Simulation summary

Task: estimate the r²SCAN result for Sc4GeAsSe2 (P2/m, no. 10).
Answer: absorptive part of the interband relative permittivity at 3 eV 9.4 and absorptive part of the interband relative permittivity at 5 eV 8.6

Q: What does r²SCAN give for Cu4Zn (I4/m)?
A: The ħω_p (intraband, unscreened) is 9.53 eV, the lowest plasmon energy ħω_pl is 10.51 eV, the plasmonic figure of merit −ε′/ε″ at 633 nm is 5.8, the absorptance averaged over the solar spectrum in the opaque limit is 16 %, the daylight transmission at 10 nm thickness is 52 % and the width of the hyperbolic region is 0.00 eV.

Q: What does r²SCAN give for erbium rhodium boride (P4_2/nmc, no. 137)?
A: The CIELAB lightness is 77, the redness (a*) is 3, the color parameter b* is -1 and the chroma C* is 3.

Task: estimate the r²SCAN result for BaY2Zn3 (P4/mmm).
Answer: density of states at the Fermi energy 0.75 per eV per atom

Q: What does r2SCAN+rVV10 give for Ba4AsSe2I (P2/m, no. 10)?
A: The energy separation ΔE to the next valence band is 0.18 eV.

Task: estimate the r2SCAN shifted to the HSE06 gap result for Ba2NpO2(PO4)2 (C2/m, no. 12).
Answer: static refractive index n(0) 1.71, ε_inf 2.94, index of refraction n for 589 nm light 1.74, Δn (long-wavelength limit) 0.078, Δn at 589 nm 0.072 and reciprocal dispersive power 44

Q: What does r²SCAN give for Nb2FeB2 (Cmmm, no. 65)?
A: The ħω_p (intraband, unscreened) is 3.37 eV, the minimum unscreened plasma energy over polarizations is 3.00 eV, the lowest plasmon energy ħω_pl is 21.86 eV, the absorptance averaged over the solar spectrum in the opaque limit is 45 %, the daylight transmission at 10 nm thickness is 21 % and the width of the hyperbolic region is 0.00 eV.

Task: estimate the r²SCAN result for Sc8Fe2Pt (C2/m, no. 12).
Answer: density of states at the Fermi energy 0.81 per eV per atom

Task: estimate the r²SCAN result for CaCuP (I4_1md, no. 109).
Answer: σ_abs/V for a small spherical nanoparticle in water at λ = 400–700 nm 12 μm²/μm³ and σ_abs/V for a small spherical nanoparticle in water at λ = 700–1350 nm 0.89 μm²/μm³

Q: What does r²SCAN give for WRu2Ir (Ama2, no. 40)?
A: The CIELAB lightness is 83, the redness (a*) is -1, the color parameter b* is -1 and the chroma C* is 1.

Task: estimate the r²SCAN result for La3CoRu (P2_1/m, no. 11).
Answer: bulk modulus 50 GPa

Q: What does r²SCAN give for MgPd2Pt (Fm-3m)?
A: The real permittivity ε′ at 633 nm is 2.5 and the optical dielectric constant (imaginary part, 633 nm) is 23.